Calculated properties

Calculations on bare Ir(111) following iodine adsorption, 3.9 × 10¹⁴ cm⁻² I added (lateral cell area of 0.76 nm²) with r2SCAN+rVV10 (remark: from a provisional projection) yield a mean ICOHP of the intact back bonds to Ir before the modification (surface Ir bonded to 1 I of the added atoms) of -1.53 eV and a mean ICOHP of the intact back bonds to Ir after the modification (surface Ir bonded to 1 I of the added atoms) of -1.47 eV.